* hydroxylated wurtzite ZnO(0001), with 5.6 bridging OH per nm², surface Zn atom (bonded to 3 O, and to N of the adsorbate; 1.1 Å below the adsorbate-free surface's top heavy atom) beside the adsorbed product of the step O-Sn(NMe2)3* + H2O → O-Sn(NMe2)2(OH)* + HNMe2 (earlier: Sn(NMe2)4 binds at O-H and loses NMe2 as HNMe2), coverage 0.92 per nm²: HSE06 ΔSCF on r²SCAN+rVV10 geometries (remark: its lab check passed, but had no case like this; the slab has an unscreened polarization field; the slab's own field lowers the top's lines by roughly 0.2 eV against the substrate's; the product may have lower forms) zinc 2p3/2 core-electron binding energy shift (ΔCEBE) from the same level in the substrate 0.32 eV